Computed values

the gas-phase reaction InH2(SMe) → InH2 + SMe was studied in a collision-limit estimate on ωB97M-V//PBE0-D3(BJ) (remark: not checked against measurements), where its upper bound on log10(k∞/s⁻¹) at 200 °C equals -16.0, its upper bound on log10(k∞/s⁻¹) at 300 °C equals -10.2 and its upper bound on log10(k∞/s⁻¹) at 400 °C equals -6.1.

Within a collision-limit estimate on r2SCAN-D4//PBE0-D3(BJ), the gas-phase reaction Fe(triaz)3 → Fe(triaz)2 + triaz (triaz: 1,3-diisopropyltriazenido) (remark: not checked against measurements; the functionals disagree widely; a ground state's spin is unsure) is found to have an upper bound on log10(k∞/s⁻¹) at 200 °C of 0.4, an upper bound on log10(k∞/s⁻¹) at 300 °C of 4.7 and an upper bound on log10(k∞/s⁻¹) at 400 °C of 7.8.

Within a collision-limit estimate on r2SCAN-D4//PBE0-D3(BJ), the gas-phase reaction ScCl3(OMe2) → ScCl3 + Me2O (remark: not checked against measurements) is found to have an upper bound on log10(k∞/s⁻¹) at 200 °C of 2.1, an upper bound on log10(k∞/s⁻¹) at 300 °C of 4.7 and an upper bound on log10(k∞/s⁻¹) at 400 °C of 6.6.

the gas-phase reaction Zn(OtBu)2 → Zn(OtBu) + OtBu was studied in a collision-limit estimate on ωB97M(2)//PBE0-D3(BJ) (remark: not checked against measurements), where its upper bound on log10(k∞/s⁻¹) at 200 °C equals -20.9, its upper bound on log10(k∞/s⁻¹) at 300 °C equals -13.7 and its upper bound on log10(k∞/s⁻¹) at 400 °C equals -8.7.